Calculated properties

Within r²SCAN molecular dynamics, one impact of a neutral 25 eV Xe atom on Si₀.₅Ge₀.₅(100)-(2×1):Cl surface with one Cl bonded to each dimer atom (polar angle 0°, aim 0.1 Å from highest Si, trajectory clearing Cl at 1.9 Å above the top by 0.64 Å and Si at the top by 0.10 Å, T_slab = 0 K) (remark: one trajectory, not a mean) is found to have a greatest recoil energy of any of the slab's Cl atoms of 11.88 eV.